Relaxed structures from a DFT study of these cases:
- In on Si's site with added H near the interface of HfO2 on Si(001)
- In on Si's site near the interface of HfO2 on Si(001)

They can include metastable forms and reference structures, such as a clean host or a free molecule. Learned potentials proposed many of the starting structures, and made any amorphous part.

A periodic cell (H5Hf39InO90Si103, charge -2), relaxed in r2SCAN:
238
Lattice="10.8885 0 0 0 10.8885 0 -0.3885 -0.5417 31.6355" pbc="T T T"
O 1.192 4.127 0.246
O 1.315 9.326 0.15
Si 7.621 8.347 0.377
Si 0.154 10.463 0.413
Si 5.334 10.673 0.429
Si 2.403 3.051 0.538
Si 7.432 3.154 0.731
Si 5.818 4.949 0.73
Si 10.873 5.166 0.661
Si 2.377 8.198 0.694
Si 1.234 1.293 1.679
Si 9.311 9.448 1.68
Si 6.525 1.301 1.822
Si 9.303 3.998 1.918
Si 3.965 4.082 1.924
Si 6.689 6.768 1.898
Si 3.915 9.473 1.888
Si 1.136 6.721 1.976
Si 8.007 -0.05 3.094
Si 10.719 2.575 3.139
Si 2.544 -0.004 3.175
Si 5.275 8.094 3.227
Si 10.612 8.125 3.188
Si 5.206 2.621 3.257
Si 2.583 5.418 3.271
Si 8.05 5.443 3.287
Si 9.35 1.268 4.533
Si 1.186 3.99 4.526
Si 6.617 4.024 4.548
Si 1.145 9.495 4.509
Si 6.664 9.489 4.52
Si 3.875 1.292 4.623
Si 3.908 6.774 4.628
Si 9.379 6.778 4.651
Si 5.288 -0.062 5.899
Si 10.691 -0.067 5.91
Si 2.531 2.669 5.936
Si 7.994 2.651 5.875
Si 5.266 5.377 5.928
Si 10.754 5.377 5.912
Si 2.511 8.141 5.902
Si 7.987 8.139 5.93
Si 9.351 4.019 7.227
Si 3.905 9.481 7.244
Si 1.172 1.298 7.26
Si 6.64 1.3 7.276
Si 3.901 4.029 7.306
Si 1.202 6.747 7.295
Si 6.634 6.75 7.258
Si 9.349 9.476 7.308
Si 2.559 -0.045 8.59
Si 5.274 2.653 8.635
Si 10.699 2.668 8.569
Si 8.015 5.396 8.58
Si 5.246 8.089 8.57
Si 10.711 8.099 8.645
Si 7.99 -0.052 8.653
Si 2.556 5.4 8.665
Si 6.66 4.056 9.95
Si 3.886 1.294 9.993
Si 9.391 1.329 9.968
Si 1.132 4.017 9.965
Si 9.352 6.716 10.001
Si 3.941 6.772 10.003
Si 6.592 9.422 9.954
Si 1.222 9.481 9.967
Si 5.237 -0.106 11.3
Si -0.125 -0.031 11.305
Si 2.484 2.658 11.309
Si 8.069 2.739 11.279
Si 5.307 5.395 11.322
Si 7.94 8.047 11.312
Si 2.573 8.133 11.341
Si 10.729 5.387 11.373
Si 6.724 1.276 12.457
Si 9.375 9.432 12.537
Si 3.825 4.09 12.573
Si 1.255 6.746 12.703
Si 1.196 1.301 12.775
Si 9.385 4.037 12.78
Si 6.628 6.702 12.784
Si 3.89 9.471 12.778
Si 8.029 -0.044 13.757
In 4.999 2.314 13.92
Si 10.693 8.109 13.903
Si 2.639 5.404 14.056
Si 5.228 8.057 14.114
Si 2.503 -0.081 14.186
Si -0.112 2.703 14.155
Si 8.059 5.409 14.172
H 5.622 3.91 14.885
Si 6.674 9.58 15.136
Si 9.223 1.284 15.247
Si 9.505 6.782 15.393
Si 1.075 9.379 15.386
Si 1.343 4.076 15.509
Si 3.931 6.697 15.609
Si 3.778 1.112 15.792
Si 6.788 4.232 15.804
Si 8.117 8.336 16.413
Si 10.321 10.599 16.525
Si 1.995 7.605 16.612
Si 7.67 2.238 16.736
Si 0.36 5.855 16.692
Si 5.536 -0.07 16.761
Si 2.927 2.973 16.932
Si 5.172 5.274 17.158
O 9.17 9.495 17.203
O 6.592 1.103 17.315
O 7.027 7.629 17.364
O 4.119 4.004 17.558
H 8.421 2.741 17.917
O 10.609 0.434 17.997
H 2.216 8.072 18.003
O 5.086 9.828 18.026
O -0.037 5.415 18.209
O 2.375 2.481 18.412
O 5.681 5.829 18.622
Hf 5.99 8.016 19.036
Hf 9.23 10.246 19.284
Hf 0.99 1.42 19.447
O 7.724 9 19.433
O 1.683 10.327 19.546
O 3.906 7.914 19.615
Hf 3.684 10.009 19.709
O 10.561 2.853 19.789
O 8.073 0.904 19.89
O 4.319 1.083 19.932
O 8.568 6.177 19.868
Hf 10.105 4.881 19.953
O 5.953 3.044 20.054
Hf 3.911 3.192 20.174
O 10.122 8.772 20.3
O 2.477 4.599 20.501
Hf 6.818 4.995 20.474
O 8.49 3.795 20.643
O 5.482 9.768 20.666
O 10.483 0.401 20.776
Hf 6.233 0.937 20.778
O 6.52 7.176 20.799
O 2.062 1.985 21.081
O 4.808 5.093 21.086
Hf 3.335 6.644 21.151
Hf 8.389 7.886 21.191
Hf 9.206 2.032 21.371
O 0.33 5.295 21.544
Hf 0.855 9.607 21.475
O 1.511 7.669 21.59
O 2.945 10.094 21.642
O 7.631 9.907 21.91
O 7.313 1.966 22.192
O 4.015 2.913 22.232
Hf 1.659 3.83 22.286
O 9.132 6.37 22.438
O 4.406 7.693 22.362
O 6.898 4.951 22.518
O -0.234 2.845 22.564
O 5.24 0.517 22.661
Hf 3.194 0.898 22.742
Hf 5.704 9.13 22.758
O 10.175 8.755 22.852
O 3.021 5.459 22.952
Hf 0.156 6.783 23.005
Hf 4.999 4.55 23.228
O 1.062 -0.224 23.268
O 7.418 7.984 23.284
O 9.215 0.791 23.417
O 2.034 2.283 23.693
Hf 8.62 9.776 23.736
Hf 7.835 6.028 24.035
Hf 0.203 1.505 24.094
Hf 6.786 1.506 24.102
O 0.855 5.064 24.073
O 5.951 3.25 24.403
O 1.634 7.755 24.354
O 6.67 10.377 24.436
O 3.302 -0.22 24.5
O 5.728 6.009 24.528
O 4.967 8.612 24.772
O 9.936 6.679 24.856
Hf 2.612 6.02 24.967
O 3.66 4.269 25.108
O 8.547 4.435 25.236
Hf 1.657 9.603 25.273
O 0.25 2.885 25.55
O 5.142 1.348 25.631
O 8.846 9.632 25.727
O 0.722 0.426 25.801
O 7.989 1.529 25.785
Hf 10.521 4.83 25.787
O 7.656 7.055 25.866
Hf 4.774 10.291 25.914
Hf 5.68 7.276 26.11
Hf 4.394 3.017 26.415
O 3.667 6.857 26.5
O 1.417 5.693 26.57
Hf 9.414 7.791 26.59
O 0.342 8.741 26.725
O 3.043 9.518 26.795
Hf 7.814 3.294 26.877
O 5.959 4.193 26.907
O 6.222 9.209 27.07
Hf 8.007 -0.13 27.34
Hf 0.486 1.845 27.369
O 2.519 2.706 27.35
O 9.791 3.404 27.375
O 9.899 6.014 27.531
O 9.82 0.52 27.876
O 4.501 0.322 27.968
O 7.105 1.702 28.052
O 6.122 6.737 28.121
Hf 2.379 6.699 28.153
O 8.908 8.92 28.232
O 1.438 0.241 28.556
O 3.7 5.287 28.678
Hf -0.069 9.743 28.707
O 4.747 2.952 28.77
O 7.841 4.33 28.759
Hf 3.118 9.952 28.839
Hf 5.875 4.895 28.901
Hf 10.12 4.647 29.041
O 1.624 8.485 29.006
O 0.548 2.992 29.099
O 6.926 -0.452 29.214
Hf 2.524 3.626 29.17
O 1.228 5.387 29.196
O 4.317 8.384 29.195
Hf 6.317 8.476 29.207
Hf 5.642 1.17 29.312
O 7.463 7.331 30.474
O 10.216 10.252 30.526
O 4.394 -0.089 30.627
O 2.786 2.41 30.734
O 5.359 4.853 30.804
H 7.231 2.286 30.872
O 9.783 5.123 30.924
H 2.641 6.988 31.165
O 6.048 8.971 31.541

A periodic cell (H5Hf39InO90Si103, charge -2), relaxed in r2SCAN:
238
Lattice="10.8885 0 0 0 10.8885 0 -0.3885 -0.5417 31.6355" pbc="T T T"
O 1.326 9.328 0.153
O 1.198 4.13 0.252
Si 7.63 8.352 0.379
Si 0.162 10.464 0.412
Si 5.344 10.679 0.432
Si 2.41 3.053 0.539
Si 7.442 3.158 0.732
Si 5.827 4.954 0.73
Si 10.879 5.168 0.662
Si 2.387 8.2 0.695
Si 1.242 1.294 1.681
Si 9.322 9.451 1.683
Si 6.536 1.307 1.827
Si 9.309 4.001 1.922
Si 3.974 4.084 1.924
Si 6.698 6.771 1.901
Si 3.923 9.476 1.89
Si 1.144 6.724 1.978
Si 8.017 -0.046 3.097
Si 10.729 2.578 3.142
Si 2.553 -0.003 3.179
Si 5.284 8.099 3.23
Si 10.623 8.128 3.193
Si 5.218 2.629 3.263
Si 2.593 5.42 3.272
Si 8.059 5.447 3.292
Si 9.359 1.272 4.536
Si 1.197 3.99 4.527
Si 1.156 9.496 4.514
Si 6.674 9.493 4.522
Si 3.883 1.299 4.623
Si 6.627 4.031 4.558
Si 3.918 6.777 4.628
Si 9.39 6.781 4.655
Si 5.298 -0.057 5.898
Si 10.7 -0.064 5.913
Si 2.542 2.673 5.937
Si 8.008 2.655 5.88
Si 5.273 5.383 5.935
Si 10.765 5.378 5.913
Si 2.522 8.143 5.904
Si 7.995 8.143 5.932
Si 9.367 4.021 7.231
Si 3.918 9.486 7.241
Si 1.181 1.302 7.262
Si 6.652 1.303 7.277
Si 3.908 4.032 7.31
Si 1.21 6.749 7.298
Si 6.641 6.76 7.266
Si 9.357 9.477 7.308
Si 2.567 -0.051 8.584
Si 5.282 2.661 8.633
Si 10.715 2.676 8.576
Si 8.029 5.397 8.574
Si 5.259 8.114 8.579
Si 10.718 8.102 8.644
Si 8.002 -0.051 8.652
Si 2.566 5.4 8.672
Si 6.664 4.067 9.944
Si 3.885 1.302 9.979
Si 9.405 1.328 9.964
Si 1.15 4.014 9.984
Si 9.362 6.715 9.997
Si 3.949 6.79 9.996
Si 6.606 9.439 9.976
Si 1.233 9.478 9.965
Si 5.196 -0.113 11.309
Si -0.11 -0.032 11.304
Si 2.508 2.648 11.318
Si 8.097 2.762 11.263
Si 5.32 5.419 11.303
Si 7.952 8.043 11.317
Si 2.576 8.137 11.343
Si 10.724 5.382 11.378
Si 6.819 1.18 12.366
Si 3.86 4.096 12.537
Si 9.415 9.404 12.527
Si 1.249 6.747 12.703
Si 1.21 1.299 12.778
Si 9.39 4.035 12.801
Si 6.636 6.696 12.79
Si 3.884 9.461 12.798
H 6.272 1.86 13.594
Si 8.088 -0.088 13.757
Si 10.709 8.102 13.919
Si 2.649 5.396 14.036
Si 5.233 8.051 14.122
Si 2.525 -0.072 14.195
Si -0.102 2.699 14.158
Si 8.022 5.361 14.203
In 4.975 2.946 14.433
Si 6.673 9.589 15.13
Si 9.237 1.289 15.252
Si 9.484 6.77 15.38
Si 1.096 9.38 15.396
Si 1.35 4.08 15.505
Si 3.94 6.669 15.609
Si 3.783 1.128 15.789
Si 6.765 4.143 15.804
Si 8.117 8.339 16.407
Si 10.328 10.589 16.531
Si 1.997 7.593 16.615
Si 0.339 5.853 16.685
Si 5.551 -0.051 16.765
Si 7.725 2.252 16.795
Si 2.917 2.969 16.958
Si 5.187 5.22 17.158
O 9.171 9.489 17.202
O 6.625 1.098 17.319
O 7.018 7.637 17.347
O 4.091 4.001 17.648
O 10.603 0.424 18.004
H 8.513 2.615 17.997
H 2.204 8.029 18.017
O 5.086 9.837 18.019
O -0.035 5.406 18.205
O 2.347 2.484 18.431
O 5.694 5.821 18.611
Hf 5.985 8.008 19.023
Hf 9.218 10.243 19.289
O 7.717 8.993 19.427
Hf 0.978 1.409 19.458
O 1.678 10.319 19.549
O 3.906 7.917 19.609
Hf 3.684 10.012 19.708
O 10.551 2.846 19.798
O 8.063 0.898 19.905
O 4.306 1.089 19.924
Hf 10.1 4.875 19.95
O 8.568 6.174 19.866
O 5.945 3.043 20.052
Hf 3.896 3.201 20.148
O 10.114 8.77 20.3
O 2.464 4.602 20.503
Hf 6.813 4.994 20.463
O 8.482 3.793 20.642
O 5.479 9.778 20.665
O 10.474 0.394 20.784
Hf 6.219 0.956 20.778
O 6.514 7.173 20.79
O 2.051 1.981 21.087
O 4.801 5.095 21.074
Hf 3.333 6.645 21.147
Hf 8.381 7.881 21.189
Hf 9.199 2.031 21.376
O 0.32 5.29 21.545
Hf 0.852 9.602 21.476
O 1.506 7.664 21.588
O 2.942 10.095 21.642
O 7.633 9.894 21.909
O 7.306 1.972 22.197
O 4.005 2.918 22.223
Hf 1.656 3.828 22.287
O 9.125 6.366 22.438
O 4.404 7.696 22.357
O 6.888 4.952 22.513
O -0.239 2.843 22.57
O 5.236 0.523 22.66
Hf 3.19 0.903 22.738
Hf 5.702 9.133 22.753
O 3.018 5.462 22.949
O 10.173 8.749 22.853
Hf 0.15 6.779 23.003
Hf 4.991 4.546 23.219
O 1.056 -0.229 23.272
O 7.41 7.978 23.285
O 9.209 0.789 23.419
O 2.031 2.28 23.697
Hf 8.618 9.772 23.733
Hf 7.825 6.023 24.032
Hf 0.199 1.501 24.095
Hf 6.782 1.505 24.104
O 0.853 5.062 24.072
O 5.936 3.247 24.404
O 1.63 7.754 24.353
O 6.666 10.376 24.43
O 3.299 -0.22 24.5
O 5.719 6.005 24.528
O 4.964 8.611 24.771
O 9.932 6.675 24.855
Hf 2.609 6.02 24.963
O 3.651 4.267 25.104
O 8.542 4.43 25.234
Hf 1.655 9.603 25.27
O 5.144 1.344 25.635
O 0.246 2.882 25.551
O 8.842 9.629 25.727
O 0.72 0.423 25.803
O 7.987 1.528 25.787
Hf 10.516 4.827 25.784
O 7.651 7.049 25.866
Hf 4.771 10.288 25.912
Hf 5.675 7.274 26.107
Hf 4.394 3.018 26.406
O 3.663 6.854 26.501
O 1.412 5.689 26.567
Hf 9.41 7.788 26.587
O 0.339 8.738 26.727
O 3.042 9.515 26.796
Hf 7.812 3.293 26.878
O 5.956 4.193 26.905
O 6.223 9.21 27.068
Hf 8.005 -0.13 27.338
O 2.518 2.705 27.349
Hf 0.485 1.842 27.369
O 9.788 3.401 27.376
O 9.896 6.012 27.531
O 9.818 0.517 27.876
O 4.499 0.322 27.97
O 7.104 1.704 28.053
Hf 2.367 6.693 28.147
O 6.118 6.738 28.122
O 8.904 8.916 28.232
O 1.437 0.238 28.558
O 3.695 5.289 28.681
Hf -0.07 9.739 28.703
O 4.744 2.954 28.771
O 7.837 4.331 28.76
Hf 3.119 9.948 28.837
Hf 5.87 4.895 28.899
Hf 10.116 4.645 29.041
O 1.627 8.48 29.004
O 0.546 2.989 29.1
O 6.927 -0.449 29.213
Hf 2.523 3.624 29.167
O 1.223 5.383 29.195
O 4.331 8.398 29.209
Hf 6.327 8.477 29.204
Hf 5.639 1.171 29.31
O 7.472 7.335 30.477
O 10.22 10.247 30.527
O 4.403 -0.078 30.637
O 2.788 2.412 30.735
O 5.364 4.858 30.805
H 7.244 2.29 30.875
O 9.785 5.121 30.927
H 2.65 6.988 31.166
O 6.06 8.979 31.55

A periodic cell (H5Hf39InO90Si103), relaxed in r2SCAN:
238
Lattice="10.8885 0 0 0 10.8885 0 -0.3885 -0.5417 31.6355" pbc="T T T"
O 1.338 9.337 0.144
O 1.203 4.131 0.249
Si 7.648 8.362 0.359
Si 0.171 10.468 0.39
Si 5.368 10.693 0.41
Si 2.418 3.057 0.514
Si -0.004 5.173 0.638
Si 7.461 3.166 0.705
Si 5.839 4.958 0.707
Si 2.404 8.205 0.659
Si 1.252 1.298 1.657
Si 9.336 9.457 1.667
Si 6.557 1.317 1.806
Si 9.319 4.005 1.902
Si 3.985 4.087 1.9
Si 1.16 6.729 1.944
Si 6.712 6.776 1.875
Si 3.941 9.48 1.856
Si 2.566 -0.003 3.15
Si 8.028 -0.04 3.08
Si 10.742 2.583 3.122
Si 5.233 2.634 3.239
Si 2.602 5.423 3.246
Si 5.297 8.105 3.204
Si 10.642 8.131 3.168
Si 8.068 5.451 3.269
Si 9.37 1.278 4.511
Si 1.208 3.997 4.503
Si 6.637 4.035 4.53
Si 1.169 9.5 4.485
Si 6.683 9.496 4.499
Si 3.898 1.298 4.59
Si 3.928 6.783 4.596
Si 9.403 6.785 4.623
Si 5.309 -0.058 5.884
Si 10.716 -0.064 5.891
Si 2.552 2.676 5.915
Si 8.01 2.662 5.862
Si 5.284 5.383 5.912
Si 10.775 5.381 5.898
Si 2.53 8.148 5.886
Si 8.008 8.147 5.912
Si 1.193 1.305 7.239
Si 9.369 4.027 7.212
Si 6.653 6.757 7.238
Si 3.925 9.486 7.227
Si 6.658 1.307 7.26
Si 3.918 4.034 7.285
Si 1.22 6.754 7.278
Si 9.371 9.481 7.287
Si 2.572 -0.043 8.585
Si 8.009 -0.049 8.646
Si 5.293 2.664 8.629
Si 10.723 2.676 8.562
Si 8.029 5.399 8.575
Si 5.268 8.101 8.566
Si 10.73 8.108 8.638
Si 2.573 5.401 8.659
Si 6.675 4.061 9.946
Si 6.609 9.431 9.948
Si 3.901 1.303 9.979
Si 9.412 1.336 9.956
Si 1.154 4.019 9.96
Si 9.367 6.726 9.989
Si 3.959 6.778 9.991
Si 1.237 9.485 9.96
Si 5.254 -0.1 11.304
Si -0.106 -0.025 11.311
Si 2.503 2.666 11.316
Si 8.084 2.74 11.28
Si 5.318 5.398 11.326
Si 2.588 8.139 11.342
Si 7.955 8.057 11.32
Si 10.74 5.389 11.373
Si 6.745 1.277 12.461
Si 9.396 9.437 12.543
Si 3.843 4.095 12.582
Si 1.26 6.756 12.7
Si 1.211 1.31 12.779
Si 9.395 4.04 12.778
Si 6.633 6.712 12.785
Si 3.904 9.476 12.775
Si 8.047 -0.044 13.775
In 5.051 2.348 13.946
Si 10.71 8.117 13.922
Si 2.645 5.413 14.066
Si 5.238 8.072 14.126
Si 2.521 -0.078 14.199
Si -0.104 2.711 14.165
Si 8.068 5.41 14.183
H 5.631 3.939 14.902
Si 6.687 9.584 15.149
Si 9.24 1.291 15.261
Si 9.506 6.79 15.402
Si 1.096 9.383 15.404
Si 1.342 4.083 15.511
Si 3.936 6.716 15.615
Si 3.802 1.132 15.779
Si 6.803 4.243 15.823
Si 8.118 8.339 16.447
Si 2 7.612 16.646
Si 10.332 10.601 16.554
Si 0.356 5.856 16.715
Si 5.544 -0.062 16.78
Si 7.689 2.249 16.768
Si 2.929 2.978 16.94
Si 5.173 5.288 17.172
O 9.18 9.496 17.205
O 6.609 1.109 17.311
O 7.011 7.627 17.363
O 4.116 4.02 17.517
H 8.439 2.75 17.946
O 10.608 0.442 18.008
H 2.202 8.058 18.043
O 5.08 9.836 18.02
O -0.026 5.415 18.222
O 2.379 2.472 18.401
O 5.668 5.837 18.628
Hf 5.988 8.021 19.067
Hf 9.237 10.253 19.308
O 7.734 9 19.422
Hf 1.002 1.429 19.473
O 1.685 10.329 19.539
O 3.906 7.916 19.61
Hf 3.682 10.012 19.726
O 10.565 2.856 19.789
O 8.081 0.914 19.887
O 4.337 1.078 19.927
O 8.567 6.171 19.854
O 5.97 3.048 20.042
Hf 10.105 4.88 19.977
Hf 3.935 3.188 20.219
O 10.133 8.768 20.298
O 2.49 4.59 20.507
Hf 6.83 4.987 20.492
O 8.502 3.796 20.669
O 5.495 9.751 20.654
O 10.491 0.402 20.783
Hf 6.245 0.918 20.785
O 6.529 7.173 20.807
O 2.08 1.984 21.09
O 4.819 5.084 21.098
Hf 3.338 6.638 21.157
Hf 8.402 7.886 21.195
Hf 9.209 2.028 21.391
O 0.346 5.298 21.547
Hf 0.86 9.602 21.483
O 1.52 7.668 21.589
O 2.949 10.092 21.644
O 7.645 9.912 21.895
O 7.308 1.963 22.193
O 4.044 2.895 22.253
Hf 1.663 3.834 22.299
O 9.14 6.365 22.423
O 4.411 7.694 22.357
O 6.909 4.946 22.527
O -0.223 2.848 22.566
O 5.245 0.492 22.659
Hf 3.2 0.888 22.762
O 10.181 8.754 22.843
Hf 5.715 9.122 22.761
O 3.031 5.457 22.952
Hf 0.163 6.786 23.007
Hf 5.011 4.549 23.245
O 1.071 -0.226 23.27
O 7.436 7.99 23.276
O 9.226 0.797 23.402
O 2.042 2.282 23.697
Hf 8.63 9.783 23.733
Hf 7.846 6.032 24.033
Hf 0.211 1.503 24.098
Hf 6.787 1.507 24.105
O 0.863 5.063 24.069
O 5.975 3.261 24.427
O 1.636 7.755 24.353
O 6.688 10.376 24.435
O 3.302 -0.228 24.506
O 5.735 6.018 24.522
O 9.939 6.681 24.847
O 4.976 8.616 24.764
Hf 2.619 6.022 24.963
O 3.669 4.271 25.102
O 8.555 4.439 25.223
Hf 1.661 9.599 25.278
O 0.257 2.884 25.549
O 5.139 1.347 25.607
O 8.874 9.637 25.719
O 0.725 0.421 25.802
O 8.004 1.533 25.772
Hf 10.524 4.827 25.778
O 7.66 7.059 25.861
Hf 4.784 10.292 25.909
Hf 5.682 7.279 26.105
Hf 4.401 3.017 26.407
O 3.669 6.86 26.497
O 1.418 5.686 26.56
Hf 9.415 7.791 26.585
O 0.355 8.729 26.741
O 3.056 9.509 26.797
Hf 7.812 3.305 26.857
O 5.956 4.21 26.899
O 6.238 9.219 27.059
Hf 8.018 -0.117 27.323
O 2.522 2.713 27.341
Hf 0.491 1.847 27.367
O 9.787 3.402 27.366
O 9.902 6.012 27.52
O 9.827 0.52 27.874
O 4.503 0.338 27.951
O 7.102 1.716 28.025
Hf 2.355 6.695 28.135
O 6.127 6.75 28.114
O 8.905 8.92 28.226
O 1.444 0.242 28.555
O 7.84 4.34 28.749
O 3.692 5.306 28.679
Hf -0.059 9.742 28.691
O 4.747 2.968 28.76
Hf 3.131 9.951 28.824
Hf 5.874 4.908 28.881
Hf 10.109 4.646 29.026
O 1.647 8.486 29.011
O 0.548 2.997 29.095
O 6.941 -0.427 29.202
Hf 2.525 3.638 29.152
O 1.217 5.389 29.191
O 4.375 8.44 29.23
Hf 6.363 8.494 29.181
Hf 5.644 1.184 29.285
O 7.496 7.343 30.467
O 10.217 10.251 30.517
O 4.424 -0.044 30.638
O 2.797 2.418 30.719
O 5.364 4.867 30.794
H 7.284 2.297 30.859
O 9.778 5.125 30.918
H 2.668 6.99 31.137
O 6.092 8.998 31.554

A periodic cell (H5Hf39InO90Si103), relaxed in r2SCAN:
238
Lattice="10.8885 0 0 0 10.8885 0 -0.3885 -0.5417 31.6355" pbc="T T T"
O 1.339 9.339 0.143
O 1.201 4.133 0.252
Si 7.646 8.364 0.358
Si 0.168 10.467 0.386
Si 5.368 10.696 0.412
Si 2.416 3.057 0.514
Si -0.008 5.174 0.636
Si 7.46 3.166 0.702
Si 5.837 4.958 0.704
Si 2.404 8.206 0.657
Si 1.25 1.298 1.654
Si 9.336 9.457 1.667
Si 6.556 1.321 1.808
Si 9.317 4.004 1.9
Si 3.984 4.088 1.899
Si 1.158 6.731 1.941
Si 6.71 6.777 1.874
Si 3.94 9.481 1.855
Si 2.565 -0.002 3.148
Si 8.028 -0.037 3.08
Si 10.741 2.584 3.12
Si 5.234 2.639 3.241
Si 2.601 5.427 3.244
Si 5.295 8.107 3.203
Si 10.642 8.134 3.168
Si 8.067 5.45 3.266
Si 9.37 1.282 4.511
Si 1.208 3.999 4.5
Si 6.639 4.039 4.534
Si 1.17 9.503 4.486
Si 6.682 9.499 4.497
Si 3.898 1.3 4.587
Si 3.925 6.787 4.596
Si 9.403 6.783 4.618
Si 5.308 -0.053 5.883
Si 10.717 -0.059 5.89
Si 2.553 2.679 5.911
Si 8.012 2.666 5.866
Si 5.285 5.391 5.913
Si 10.776 5.383 5.896
Si 8.005 8.143 5.904
Si 2.53 8.154 5.89
Si 1.195 1.311 7.237
Si 9.373 4.033 7.215
Si 6.647 6.77 7.241
Si 3.924 9.496 7.231
Si 6.658 1.31 7.261
Si 3.922 4.036 7.282
Si 1.219 6.756 7.28
Si 9.37 9.473 7.274
Si 8.003 -0.07 8.631
Si 2.572 -0.032 8.59
Si 5.292 2.668 8.633
Si 10.732 2.685 8.566
Si 8.023 5.405 8.571
Si 5.268 8.118 8.576
Si 10.729 8.114 8.637
Si 2.584 5.409 8.655
Si 9.427 1.298 9.919
Si 6.675 4.072 9.948
Si 3.903 1.309 9.989
Si 1.188 4.011 9.965
Si 9.346 6.742 9.983
Si 3.965 6.786 9.993
Si 6.603 9.447 9.971
Si 1.24 9.485 9.96
Si 8.044 2.651 11.222
Si 5.253 -0.073 11.332
Si -0.099 -0.027 11.314
Si -0.114 5.438 11.334
Si 5.303 5.398 11.339
Si 2.592 8.149 11.346
Si 7.952 8.072 11.342
Si 2.537 2.675 11.351
Si 6.66 1.343 12.534
Si 9.588 3.834 12.556
Si 3.867 4.101 12.631
Si 9.374 9.476 12.555
Si 1.25 6.789 12.713
Si 1.24 1.293 12.78
Si 6.578 6.755 12.794
Si 3.893 9.496 12.784
H 8.43 4.473 13.467
Si 8.016 0.004 13.776
Si 10.694 8.154 13.924
Si 2.632 5.437 14.06
Si 2.55 -0.055 14.223
Si -0.069 2.67 14.19
In 5.274 2.692 14.177
Si 5.203 8.104 14.154
Si 7.807 5.569 14.453
Si 6.675 9.614 15.154
Si 9.219 1.313 15.283
Si 9.516 6.811 15.417
Si 1.097 9.404 15.413
Si 1.346 4.096 15.507
Si 3.912 6.713 15.633
Si 3.864 1.198 15.725
Si 6.647 4.089 15.835
Si 8.104 8.363 16.444
Si 10.322 -0.277 16.558
Si 0.346 5.846 16.727
Si 1.976 7.616 16.654
Si 5.548 -0.025 16.794
Si 7.73 2.28 16.861
Si 2.904 2.954 16.946
Si 5.121 5.234 17.176
O 9.168 9.504 17.204
O 6.645 1.104 17.347
O 6.996 7.633 17.34
O 4.021 4.027 17.621
O 10.584 0.439 18.019
O 5.064 9.849 18.013
H 8.514 2.657 18.059
H 2.161 8.052 18.056
O -0.038 5.398 18.227
O 2.318 2.422 18.379
O 5.659 5.829 18.605
Hf 5.968 8.013 19.047
Hf 9.212 10.247 19.316
O 7.712 8.99 19.411
Hf 0.971 1.411 19.485
O 1.661 10.312 19.546
O 3.891 7.914 19.598
Hf 3.666 10.011 19.719
O 10.541 2.846 19.805
O 8.547 6.162 19.848
O 8.06 0.905 19.905
O 4.308 1.081 19.919
O 5.947 3.042 20.033
Hf 10.082 4.869 19.982
Hf 3.906 3.19 20.194
O 10.11 8.758 20.298
O 2.461 4.583 20.501
Hf 6.807 4.982 20.475
O 5.476 9.757 20.649
O 8.476 3.79 20.672
O 10.465 0.388 20.796
Hf 6.217 0.932 20.78
O 6.505 7.167 20.79
O 2.061 1.979 21.091
O 4.795 5.08 21.078
Hf 3.322 6.635 21.148
Hf 8.378 7.874 21.188
Hf 9.187 2.022 21.399
O 0.324 5.288 21.549
Hf 0.843 9.591 21.482
O 1.503 7.657 21.584
O 2.933 10.088 21.642
O 7.633 9.894 21.889
O 7.285 1.965 22.196
O 4.025 2.895 22.239
Hf 1.646 3.826 22.297
O 4.395 7.69 22.348
O 9.12 6.356 22.419
O 6.883 4.945 22.515
O -0.241 2.842 22.572
O 5.228 0.492 22.654
Hf 3.185 0.887 22.753
O 10.166 8.744 22.844
Hf 5.698 9.12 22.751
O 3.015 5.454 22.943
Hf 0.144 6.778 23.003
Hf 4.99 4.541 23.231
O 1.052 -0.237 23.273
O 7.413 7.978 23.272
O 9.205 0.791 23.403
O 2.026 2.274 23.697
Hf 8.613 9.774 23.726
Hf 7.824 6.022 24.026
Hf 0.195 1.495 24.097
Hf 6.771 1.502 24.105
O 0.849 5.057 24.066
O 1.62 7.749 24.348
O 5.946 3.253 24.423
O 6.672 10.37 24.425
O 3.287 -0.231 24.503
O 5.715 6.009 24.518
O 9.922 6.672 24.843
O 4.96 8.609 24.759
Hf 2.604 6.018 24.956
O 3.648 4.265 25.093
O 8.539 4.429 25.219
Hf 1.647 9.595 25.27
O 0.242 2.877 25.548
O 5.131 1.338 25.609
O 8.857 9.63 25.715
O 0.712 0.414 25.803
O 7.989 1.528 25.772
Hf 10.509 4.82 25.773
O 7.643 7.049 25.856
Hf 4.769 10.284 25.904
Hf 5.667 7.272 26.098
Hf 4.39 3.015 26.394
O 3.653 6.852 26.492
O 1.403 5.68 26.554
Hf 9.399 7.784 26.578
O 0.34 8.722 26.737
O 3.043 9.502 26.793
Hf 7.8 3.301 26.857
O 5.944 4.206 26.894
O 6.226 9.214 27.054
Hf 8.005 -0.12 27.318
O 2.511 2.708 27.335
Hf 0.479 1.841 27.365
O 9.775 3.397 27.366
O 9.889 6.006 27.517
O 4.489 0.332 27.949
O 9.815 0.513 27.87
O 7.092 1.714 28.026
Hf 2.336 6.687 28.125
O 6.112 6.746 28.11
O 8.89 8.913 28.222
O 1.432 0.235 28.554
O 7.826 4.337 28.748
O 3.678 5.303 28.677
Hf -0.072 9.735 28.683
O 4.734 2.966 28.757
Hf 3.119 9.943 28.817
Hf 5.859 4.905 28.876
Hf 10.097 4.641 29.022
O 1.636 8.477 29.005
O 0.538 2.99 29.094
Hf 2.515 3.631 29.146
O 6.931 -0.43 29.197
O 1.204 5.382 29.187
O 4.373 8.447 29.238
Hf 6.359 8.49 29.174
Hf 5.629 1.18 29.28
O 7.491 7.345 30.467
O 10.209 10.242 30.514
O 4.422 -0.037 30.645
O 2.791 2.418 30.718
O 5.356 4.867 30.792
H 7.285 2.294 30.858
O 9.771 5.123 30.917
H 2.667 6.99 31.136
O 6.093 9.003 31.56
